Task: estimate the DFT-PBEsol result for CrTaN₂ (space group No. 8).
Answer: volume 9.6 Å³ per atom

Task: estimate the OFR2 result for Ag5Au2SnSb (space group Imm2).
Answer: density of states within about 0.2 eV of the Fermi level 0.294 states/eV per atom